DFT results

Compound & Space group & Case & Method & Remark & Result \\
\hline
InLuMg2Y2 & P-3m1 & -0.75% (0001) biaxial strain & r2SCAN & - & wavenumber of the lowest-lying optical phonon at the Brillouin zone centre (negative if imaginary) 77.47 1/cm \\
Ir2CoNi & C2/m & - & PBEsol & - & net magnetic moment μ 0.57 μB/atom \\
FrRb2Ag3Bi2 & R-3m & - & PET-MAD-S 1.6 (machine-learned potential) & - & atomic volume 37.1 A^3/atom \\
Ge3Si & P3m1 & - & PET-MAD-S 1.6 (machine-learned potential) & - & atomic volume 22.1 A^3/atom \\
Mo4Pt3Rh & Cmm2 & - & PET-OMat-S (machine-learned potential) & - & Voigt–Reuss–Hill shear modulus 133.9 GPa; E_Hill 342.8 GPa; Poisson's ratio νH in the Hill approximation 0.280; longitudinal sound velocity vl (polycrystalline) 5.470 km/s; S-wave velocity of the polycrystalline material 3.023 km/s; θD from the mean sound velocity 405.0 K \\
Cd5MgSTe5 & P3m1 & - & r2SCAN & - & hole eff. mass (directional harmonic avg.) 0.305 m0 \\
MgZn5S2Te4 & P3m1 & - & PBEsol+D3(BJ) & doubtful: it includes the strain energy of another functional's geometry & formation energy -0.48 eV atom⁻¹ \\
B4TaW3 & Pmm2 & - & HISS & - & density of states within about 0.2 eV of the Fermi energy 0.291 states/eV per atom \\